DFT results

- tetragonal In2AsSe [P4/mmm, No. 123]: anisotropic Eliashberg theory in r2SCAN r2SCAN superconducting critical temperature from the anisotropic Eliashberg equations with any spin–orbit coupling (SOC) correction applied 0.2 K
- Ca3B7C13 [Pmm2], spin-orbit: if heavy: anisotropic Eliashberg theory in r2SCAN r2SCAN superconducting critical temperature from the anisotropic Eliashberg equations with any spin–orbit coupling (SOC) correction applied 51.8 K
- B31 RhGe, spin-orbit: if heavy: anisotropic Eliashberg theory in r2SCAN r2SCAN superconducting critical temperature from the anisotropic Eliashberg equations with any spin–orbit coupling (SOC) correction applied 2.4 K